DFT results

Formula & System & Theory & Remark & Result \\
\hline
bare (10$\bar{1}$0) surface of AlN & etch step SOCl2(g) → Cl (on 1 Al) + SOCl (on 1 Al and 1 N) (SOCl2 breaking its S-Cl bond), in-plane cell area of 0.93 nm² & HSE06-D3(BJ)//r2SCAN+rVV10 & - & theoretical initial thin-slab band gap including surface states 3.89 eV; slab valence band maximum (VBM) including surface states, relative to vacuum, before reaction -6.34 eV; lowest unoccupied level of the slab relative to the vacuum level before reaction -2.45 eV; theoretical E$_g$ of the thin slab with adsorbed products, surface states included 3.88 eV \\
H-covered Ge(110) with one adatom bound to each topmost Ge & etch step (*Ge)(*GeH)2GeH + HCl(g) → (*Ge)(*GeH)2GeCl + H2(g) (HCl replacing H), in-plane cell area of 1.36 nm² & HSE06-D3(BJ)//r2SCAN+rVV10 & its k-points omit Γ, so the gap may be too wide & theoretical initial thin-slab band gap including surface states 2.47 eV; slab valence band maximum (VBM) including surface states, relative to vacuum, before reaction -5.15 eV; lowest unoccupied level of the slab relative to the vacuum level before reaction -2.68 eV; theoretical E$_{gap}$ (thin slab, incl. surface states, TS) 2.05 eV; theoretical thin-slab E$_{gap}$ incl. surface states after reaction and desorption of any volatile product 2.47 eV; highest occupied eigenvalue of the reacted slab, referenced to the vacuum level, with no gas-phase products present -5.38 eV \\